At the r2SCAN molecular dynamics level, the recoil ejection of Br from the surface of a-InGaZnO4 with OH (reconstructed), OH → Br at 0.9 nm⁻² (one trajectory with 4.526 eV imparted along the outward normal to the topmost atom, Br, held to the surface by 1 Br-In bond, 1.16 nm² surface cell at 0 K) (remark: a learned potential made the glass) shows a maximum restoring force on the Br atom of 1.56 eV/Å, a height gained by the bromine atom at the force maximum of 0.71 angstrom, an emission angle with respect to the normal at the moment the bromine escapes the surface of 15 degrees, a parallel kinetic energy E∥ of Br on clearing the surface of 0.10 eV, a lattice kinetic energy as the departing Br atom clears the slab of 0.13 eV and a maximum slab-atom displacement d_max as the Br clears the surface of 0.80 angstrom.